Calculated properties

Compound  Space group  Case  Functional  Remark  Result
HfP  P63/mmc  -  LDA  -  density of states within about 0.2 eV of the Fermi level 0.552 states/eV per atom; mean Fermi velocity 4.351 10⁵ m/s
trigonal Cu1 Ge2 O5 Sn1  P3m1, no. 156  -  LDA  -  density of states within about 0.2 eV of the Fermi level 0.251 states/eV per atom; spin polarisation near the Fermi level -46.59 %; largest spin moment on one atom 0.149 μB
tetragonal Mg1 S1 Sb2 Zn3  P4/mmm, no. 123  -  LDA  -  density of states within about 0.2 eV of the Fermi level 0.318 states/eV per atom
monoclinic Al1 Li2 Ni1 O4  C2/m, no. 12  -  PBEsol  -  density of states within about 0.2 eV of the Fermi level 0.256 states/eV per atom; spin polarisation near the Fermi level 99.85 %; largest spin moment on one atom 0.739 μB
rock-salt HfC  Fm-3m  -  r2SCAN  -  density of states within about 0.2 eV of the Fermi level 0.119 states/eV per atom; Drude plasma energy (mean over directions) 3.669 eV; resistivity times mean free path, ρλ (mean over directions) 28.10 10⁻¹⁶ Ω m²
Ti3Ir3GeSi2  P-62m  -  SCAN  -  density of states within about 0.2 eV of the Fermi level 0.561 states/eV per atom
monoclinic Au1 Cu3 Sn4  C2/m, no. 12  -  PBEsol  -  density of states within about 0.2 eV of the Fermi level 0.317 states/eV per atom
cubic Al1 Co2 Mo1  Fm-3m, no. 225  -  LAK  -  density of states within about 0.2 eV of the Fermi level 0.536 states/eV per atom; mean Fermi velocity 3.021 10⁵ m/s; spin polarisation near the Fermi level 97.43 %; largest spin moment on one atom 1.402 μB
HfSn2  P6222  -  PBEsol  -  density of states within about 0.2 eV of the Fermi level 0.409 states/eV per atom
hexagonal Mo1 N2 Ti1  P-6m2, no. 187  under uniaxial strain of -1.2% in the [1-100] direction  PBEsol  -  density of states within about 0.2 eV of the Fermi level 0.580 states/eV per atom; mean Fermi velocity 2.538 10⁵ m/s
orthorhombic As1 Cl1 Ga2  Pmn21, no. 31  applied [001]–[010] shear of +2.25%  rev-vdW-DF2  -  density of states within about 0.2 eV of the Fermi level 0.055 states/eV per atom
trigonal C1 Ge2  P-3m1, no. 164  keeping the Si2C lattice  LDA  -  density of states within about 0.2 eV of the Fermi level 0.280 states/eV per atom
tetragonal La2 O6 Sc1 Ti1  P4/mmm, no. 123  under 8 GPa pressure  PBE  -  density of states within about 0.2 eV of the Fermi level 0.405 states/eV per atom; spin polarisation near the Fermi level 10.89 %
orthorhombic Au1 Mg1 Ta2  Pmmm, no. 47  -  PBE  -  density of states within about 0.2 eV of the Fermi level 0.929 states/eV per atom; mean Fermi velocity 3.338 10⁵ m/s
Ga1 Sb1 Te3  -  ultrathin sheet  PBEsol  -  density of states within about 0.2 eV of the Fermi level 0.396 states/eV per atom
cubic perovskite BaPbO3  -  -  r²SCAN+D3(BJ)  doubtful  density of states within about 0.2 eV of the Fermi level 0.123 states/eV per atom